Computed values

r2SCAN run on (10-1) Ba2BiO4 surface (P1), top layer half a plane of BiO2, then Ba, from the bulk band edges finished: electron affinity = 2.80 eV
HSE06 run on (10-11) SrMg2As2 surface (P-3m1), top layer Mg, then As, from the bulk band edges finished: electron affinity = 2.10 eV
HSE06 run on (010) ZnVO3 surface (P-1), top layer O, then VO, from the bulk band edges finished: electron affinity = 4.03 eV
HSE06 run on (001) Hf3SnO8 surface (P2), top layer 2 O, then HfSn, from the bulk band edges finished: electron affinity = 2.87 eV
r²SCAN+rVV10 run on TlAlI4 (P21/c), (010) surface, ending in I (out of AlI2) over I, AlI (out of AlI2) and I, from the bulk band edges finished: electron affinity = 2.84 eV
HSE06 run on (100) MgMnSe2 surface (P-4m2), top layer MgSe, then MnSe, from the bulk band edges finished: electron affinity = 3.14 eV
HSE06 run on BaBAsS4 (Pnma), (101) surface, ending in S over 2 S, from the bulk band edges finished: electron affinity = 3.13 eV
r2SCAN run on (11-20) Ba2LaRuO6 surface (R-3), top layer half a plane of O, then O, from the bulk band edges finished: electron affinity = 3.83 eV
HSE06 run on (11-20) CdIn4P4S surface (R3m), top layer CdIn4P4S, then CdIn4P4S, from the bulk band edges finished: electron affinity = 4.27 eV
r²SCAN+rVV10 run on (001) ordered Ba2SiTe2.5Se1.5 surface (P1), top layer Ba, then Te, from the bulk band edges finished: electron affinity = 2.20 eV
r2SCAN run on (001) Y4TiO4Se4 surface (C2/m), top layer O, then 2 Y, from the bulk band edges finished: electron affinity = 4.24 eV
r2SCAN run on In3GaN4 (Cm), (11-1) surface, ending in In2N2 over InGaN2, from the bulk band edges finished: electron affinity = 4.60 eV